DFT results

a regular Hf-O bond near the interface of amorphous HfO2 on monolayer WS2, 2.2 Å into the amorphous HfO2 from interface 1, total charge 0, reaction: Hf-O + HF → Hf-F + H-O by HSE06+D3(BJ) (remark: one path at one site in one model; not checked against measurements) → FS energy referenced to the separated reactants, neutral site and gas-phase HF -1.05 eV
an O vacancy near the interface of GeO2 on Ge(001), 1.9 Å into the amorphous GeO2 from interface 1, total charge 0, reaction: Ge-Ge + HF → Ge-F + H-Ge by HISS (remark: one path at one site in one model; the products have a lower arrangement; not checked against measurements) → FS energy referenced to the separated reactants, neutral site and gas-phase HF 0.23 eV